{"formula": "bare (010) surface of NiSi (space group Pnma, b < a and b < c)", "case": "Ge atom (in Cl2Ge; bonded to 2 Cl, and to Ni of the surface) of reacted GeCl4 (split into Cl3Ge (on Ni and Si) and Cl (on Si)), 0.89 nm⁻² coverage", "xc": "r2SCAN+rVV10", "remark": "the thin slab distorts; the surface is metastable, as it has a lower form; other products may be lower", "shortest Ge-Cl bond distance [Å]": 2.16, "Ge-Cl bond length (max) [Å]": 2.60, "r(Ge_ads–Ni_surf) [Å]": 2.27, "height along the surface normal, measured from the adsorbate-free slab's topmost heavy atom [Å]": 2.1}